Computed values

vdW-DF gives In9Co2K in P6/mmm (at a pressure of 2 GPa) a computed bandgap of 0.0 eV.
WC gives ZrTa7C8 in I4/mmm a computed bandgap of 0.0 eV.